CsBa6Ru2Ir3O18 (space group C2/m) by r²SCAN+rVV10 → total magnetic moment per atom 0.07 Bohr magnetons per atom
tetragonal intermetallic V3Ru2Au2 (space group I4/mmm, No. 139) by DFT (r2SCAN) → total magnetic moment per atom 0.00 Bohr magnetons per atom
rhombohedral zirconium niobium carbide (ZrNbC2) (space group R-3m, No. 166) by DFT (r2SCAN) → total magnetic moment per atom 0.00 Bohr magnetons per atom
monoclinic GeWO4 (space group C2/m, No. 12) by r²SCAN+rVV10 → total magnetic moment per atom 0.00 Bohr magnetons per atom
Li2Mg3SnP4 (space group P-42m) by DFT (r2SCAN) → total magnetic moment per atom 0.00 Bohr magnetons per atom
alpha-LaS2 (space group P2_1/c, No. 14) by rev-vdW-DF2 → total magnetic moment per atom 0.00 Bohr magnetons per atom
trigonal Dy2O2I (space group P-3m1, No. 164) by r²SCAN+rVV10 (remark: 4f moments left out; the magnetic order is undecided) → total magnetic moment per atom 0.12 Bohr magnetons per atom
Ni4AgBi5 (space group Cmcm) by rev-vdW-DF2 → total magnetic moment per atom 0.00 Bohr magnetons per atom
tetragonal barium hafnium tantalum nitride (Ba5Hf4TaN10) (space group P4/n, No. 85) by r²SCAN+rVV10 → total magnetic moment per atom 0.00 Bohr magnetons per atom
NbSiSb (space group P4/nmm) by DFT (r2SCAN) → total magnetic moment per atom 0.00 Bohr magnetons per atom
Hf13Ge2N12 (space group R-3m) by DFT (r2SCAN) → total magnetic moment per atom 0.00 Bohr magnetons per atom
monoclinic ordered Sr1.5Ca1.5Pb4S7 (space group Pm, No. 6) by r²SCAN+rVV10 → total magnetic moment per atom 0.00 Bohr magnetons per atom
rhombohedral Ca4SnSe2S3 (space group R-3m, No. 166) by DFT (r2SCAN) → total magnetic moment per atom 0.00 Bohr magnetons per atom
tetragonal ordered HfGe0.5Si0.5As (space group P-4m2, No. 115) by DFT (r2SCAN) → total magnetic moment per atom 0.00 Bohr magnetons per atom
cubic Zn4Be3Ge3O12S (space group P-43n, No. 218) by DFT (r2SCAN) → total magnetic moment per atom 0.00 Bohr magnetons per atom
monoclinic LaGdSiO5 (space group P2_1/c, No. 14) by DFT (r2SCAN) → total magnetic moment per atom 0.00 Bohr magnetons per atom